Simulation summary

When the (100) surface of CeCu2Si2 (I4/mmm) (8.1 Å film) is calculated with r²SCAN (remark: doubtful), the density of states within about 0.2 eV of the Fermi level is 1.513 states/eV per atom.

We ran GGA-PBEsol on the (010) surface of CaMg5Sn6 (C2/m) (14.3 Å film) and found that its density of states within about 0.2 eV of the Fermi level is 0.453 states/eV per atom.

We ran GGA-PBEsol on Pd2La2Mg3 (C2/m) and found that its density of states within about 0.2 eV of the Fermi level is 0.656 states/eV per atom, its shear modulus (Hill average) is 24.67 GPa, its Young's modulus (Hill average) is 65.29 GPa, its Poisson's ratio (Hill average) is 0.323, its longitudinal speed of sound in a polycrystal is 4.040 km/s and its transverse speed of sound in a polycrystal is 2.064 km/s.

We ran MS1 on a (010) film of InAuZrTe3 (about 8 Å thick (on the ordered crystal's own axes), with Tl for the outermost In) and found that its density of states within about 0.2 eV of the Fermi level is 0.122 states/eV per atom.

We ran r2SCAN+rVV10 on ZnRh2Y2 (C2/c) and found that its density of states within about 0.2 eV of the Fermi level is 0.494 states/eV per atom.

We ran r²SCAN on a (100) film of SrIn2Bi (about 10 Å thick (on the ordered crystal's own axes)) (remark: doubtful) and found that its density of states within about 0.2 eV of the Fermi level is 0.447 states/eV per atom.

When the GaAu2Te3 (010) surface (Cc) (13.1 Å film) is calculated with HSE, the density of states within about 0.2 eV of the Fermi level is 0.415 states/eV per atom.

We ran DFT-LDA on the Hg2U (11-20) surface (P6/mmm) (12.7 Å film) and found that its density of states within about 0.2 eV of the Fermi level is 2.122 states/eV per atom, its spin polarisation near the Fermi level is 63.03 % and its largest spin moment on one atom is 2.539 μB.

We ran optPBE-vdW on the (110) surface of Ti2MoFe (P4/mmm) (8.5 Å film) and found that its density of states within about 0.2 eV of the Fermi level is 1.299 states/eV per atom.

When SnAg5 (Cmmm) is calculated with r2SCAN+D3(BJ), the density of states within about 0.2 eV of the Fermi level is 0.281 states/eV per atom.

When a sheet of SnMnSe4 (P2/m) (1 layer) is calculated with r²SCAN, the density of states within about 0.2 eV of the Fermi level is 0.129 states/eV per atom, the spin polarisation near the Fermi level is 23.41 % and the largest spin moment on one atom is 3.392 μB.

We ran GGA-PBEsol on the InAu5Pd6 (001) surface (Immm) (18.7 Å film) (remark: doubtful) and found that its density of states within about 0.2 eV of the Fermi level is 0.536 states/eV per atom.